Computed values

Within r²SCAN, Ge substituting for Si (site 1 of 2) in Pt2Si in P-62m (11.1% Ge) (remark: doubtful: the cells may differ in a second way, such as a distortion that only some of them made, so their differences needn't come from the stated change) is found to have a mean density of states in a window of roughly ±0.4 eV centred on E<sub>F</sub> of 0.168 states/eV per atom. MgScPd<sub>6</sub> in #123 was studied in AM05, where its mean density of states in a window of roughly ±0.4 eV centred on E<sub>F</sub> equals 0.835 states/eV per atom.